Computed values

With HSE06+SOC, we obtain for holes in the valence band of Ag2As3 (space group C2/m, No. 12) a highest power factor normalised by the relaxation time at 300 K of 19 ×10¹⁰ W/(m K² s), a highest power factor normalised by the relaxation time at 600 K of 42 ×10¹⁰ W/(m K² s) and a highest power factor normalised by the relaxation time at 900 K of 59 ×10¹⁰ W/(m K² s).